Computed values

| compound | space group | system | functional | remark | result |
|---|---|---|---|---|---|
| ZrNaRb₂OF₅ | I4mm, tetragonal | neutral antisite Na on the Rb sublattice (Na_Rb), 30-atom host supercell | DD-r2SCANH | - | computed maximum bandgap in the neighbourhood of the Fermi energy 9.239 eV; computed HOMO-LUMO energy gap ΔE_HL 9.239 eV |
| In₆PSb₅ | C2, monoclinic | - | r²SCAN | - | cell volume per atom 33.4 A^3/atom |
| MnP-type palladium monosilicide | - | (1 1 0) slab, film 8.7 angstroms in thickness | r2SCAN+SOC | - | E_vac − E_F 4.63 eV |
| NpSe (neptunium monoselenide) | Fm3̄m, cubic | (1 1 0) slab, film 8.0 angstroms in thickness | LDA+SOC | - | N(E) within ~0.2 eV of E_F 3.274 states/eV per atom; maximum site-projected spin moment 3.607 μB; largest single-atom μ_orb (magnitude) 3.876 μB |
| ZnAu₅Sr | - | (100) slab, approx. thickness 11 Å, Pd instead of the outermost Au | HSE | - | computed electronic band gap 0.00 eV |
| Ag₅Pt | - | (101̄0) slab, ~13 Å slab cut parallel to the {11-20} planes of the hexagonal parent structure | HISS | - | E_vac − E_F 4.20 eV |
| perovskite lanthanum indate | - | Re on the In site (Re_In), 1/8 substitution | r2SCAN+rVV10 | doubtful: differences from other cells or methods may come from unequal k-meshes, smearings or other settings | maximum site-projected spin moment 1.194 μB |
| trigonal barium disilicide | P3̄m1, trigonal | neutral C interstitial defect (Cᵢ), 27-atom host supercell | TM | - | N(E) within ~0.4 eV of E_F 0.371 states/eV per atom |
| Pd₂Mo | R3̄m, rhombohedral | (0001) slab, film 6.7 angstroms in thickness | rVV10 | - | N(E) within ~0.2 eV of E_F 1.137 states/eV per atom |
| ordered Ca₂NBr₀.₅I₀.₅ | R3̄m, rhombohedral | (112̄0) slab, film 3.7 angstroms in thickness | r2SCAN+rVV10+SOC | - | conduction band minimum below the vacuum level 1.71 eV |
| Co₂ZrY | P4/mmm, tetragonal | (1 1 0) slab, film 9.0 angstroms in thickness | HSE12s | doubtful: it includes the strain energy of another functional's geometry | surface formation energy 4.75 J/m2 |
| K2PtCl6-type rubidium hafnium chloride | - | (1 1 1) slab, film 17.5 angstroms in thickness | r2SCAN+rVV10 | - | conduction band minimum below the vacuum level 2.61 eV |
| MoSSe | - | Sb on the Se site (Sb_Se) in a sheet, 1/12 substitution | r²SCAN | doubtful | ionization potential (IP) 5.64 eV |
| rock-salt strontium polonide | - | - | SG4 | - | average electronic part of the relative permittivity 7.351; long-wavelength refractive index n_∞ averaged over polarisation directions 2.711; double refraction (n_e − n_o) 0.000 |
| Au₄MgCa₂Sr | R3̄m, rhombohedral | (101̄0) slab, film 7.2 angstroms in thickness | rMS-RPBEl | doubtful | N(E) within ~0.2 eV of E_F 0.530 states/eV per atom |
| TaSr₄SbN₂O₆ | Amm2, orthorhombic | - | r²SCAN | doubtful | direction-averaged hole mass m_h (harmonic mean) 0.953 m₀ |